[GGA-PBEsol] NbC (I4/mmm, tetragonal), C-site N, +1.6% biaxial strain in the (001) plane, 1/16 doping: a = 3.196 Å, cell parameter along the c axis = 4.424 Å, average bond length at the dopant site (6 nearest neighbors) = 2.305 Å, volume change per atom = -0.008 %
[r²SCAN] ZnRh2O4 spinel, neutral Rh-on-Zn antisite defect, 56-atom supercell: total spin moment per cell = 3 μB, max. atomic spin moment ms = 1.639 μB